DFT results

* initially clean buckled-dimer Si(100)-p(2×2) with 10.2 Cl atoms added per nm², one impact of a neutral 35 eV Ar atom, incident along the normal, aimed at a point 0.1 Å from the highest Si atom, on a line that passes 1.85 Å from Cl 1.0 Å above the top and 0.10 Å from Si at the top, slab at 0 K: r2SCAN meta-GGA (remark: not checked against measurements; one trajectory, not a mean) net impact-induced energy change after slab relaxation, counting departed species at rest and taking the unimpacted slab plus free projectile as zero 1.65 eV